Ni4 Si4 Sr1 Zr1 (#99) | DFT (PBEsol) | DOS near EF (about ±0.2 eV) 0.600 states/eV per atom
Co1 O5 Sr1 Y2 (#71), collinear AFM, moments changing sign from one (001) plane to the next | DFT (PBEsol) | volume 12.8 A^3/atom
Pd1 Pt1 Si2 (#26) | revPBE | DOS near EF (about ±0.2 eV) 0.252 states/eV per atom
thallous iodide, 2D form, in-plane εxx = εyy = +2% | DFT (PBE) | electron band mass 0.31 m₀
BiFe2AlO6 (R3), -4.5% biaxial strain in the (0001) plane | r2SCAN meta-GGA | calculated electronic band gap 1.15 eV
α-cristobalite silicon dioxide, +1% uniaxial strain parallel to [110] | DFT (PBE) | strain averaged over the two transverse directions 0.055 %
Ge3 N8 Si3 (#146), +1.5% uniaxial strain parallel to [0001] | DFT (PBEsol) | strain averaged over the two transverse directions -0.308 %
magnesium tantalate (#65) | DFT-LDA (remark: doubtful) | hole effective mass (harmonic mean over directions) 1.653 m₀